Calculated properties

[r2SCAN+rVV10] GaEt3 adsorbed on Ge(100)-(2×1), with one Cl on each dimer atom, coverage 0.78 per nm², intact (remark: at best metastable, as a reacted form is lower in r2SCAN+rVV10): E_def,surf = 0.02 eV, adsorbate distortion energy = 0.03 eV, interaction energy (E_int) of the distorted fragments, adsorbate and surface = -0.58 eV, ΔE_c,nl on adsorption (nonlocal dispersion term) = -0.38 eV
[r2SCAN+rVV10] HNMe2 adsorbed on bare Si(111), with adatoms and rest atoms (2×2), molecularly adsorbed at 0.65 per nm²: E_def,surf = 0.09 eV, adsorbate distortion energy = 0.06 eV, interaction energy (E_int) of the distorted fragments, adsorbate and surface = -1.51 eV, ΔE_c,nl on adsorption (nonlocal dispersion term) = -0.20 eV
[r2SCAN+rVV10] OH adsorbed on fluorinated hexagonal La2O3(0001), with 15.0 F per nm², coverage 0.83 per nm², intact (remark: one of several forms of this termination; the surface is metastable, as it has a lower form; a bond of the surface opens): E_def,surf = 2.61 eV, adsorbate distortion energy = 0.01 eV, interaction energy (E_int) of the distorted fragments, adsorbate and surface = -4.26 eV, ΔE_c,nl on adsorption (nonlocal dispersion term) = -0.08 eV, ΔZPE_ads = 0.13 eV, maximum harmonic frequency of the adsorbate = 3812 1/cm
[r2SCAN+rVV10] Hf(NMe2)4 adsorbed on GaN(10-10), with one NH2 on each top Ga and one H on each top N, coverage 1.01 per nm², intact: E_def,surf = 0.39 eV, adsorbate distortion energy = 0.46 eV, interaction energy (E_int) of the distorted fragments, adsorbate and surface = -2.00 eV, ΔE_c,nl on adsorption (nonlocal dispersion term) = -0.83 eV
[r2SCAN+rVV10] Sn(NMe2)4 adsorbed on bare wurtzite ZnO(10-10), molecularly adsorbed at 0.75 per nm²: E_def,surf = 0.95 eV, adsorbate distortion energy = 2.03 eV, interaction energy (E_int) of the distorted fragments, adsorbate and surface = -6.60 eV, ΔE_c,nl on adsorption (nonlocal dispersion term) = -0.97 eV
[r2SCAN+rVV10] SiH3(NMe2) adsorbed on amorphous Ta2O5 with 4.7 OH per nm², molecularly adsorbed at 0.79 per nm² (remark: one small patch, and a learned potential made the glass; the surface is metastable, as it has a lower form): E_def,surf = 0.40 eV, adsorbate distortion energy = 0.25 eV, interaction energy (E_int) of the distorted fragments, adsorbate and surface = -1.94 eV, ΔE_c,nl on adsorption (nonlocal dispersion term) = -0.53 eV
[r2SCAN+rVV10] tBuNH2 adsorbed on bare monoclinic ZrO2(-111), molecularly adsorbed at 0.75 per nm²: E_def,surf = 0.30 eV, adsorbate distortion energy = 0.07 eV, interaction energy (E_int) of the distorted fragments, adsorbate and surface = -2.01 eV, ΔE_c,nl on adsorption (nonlocal dispersion term) = -0.42 eV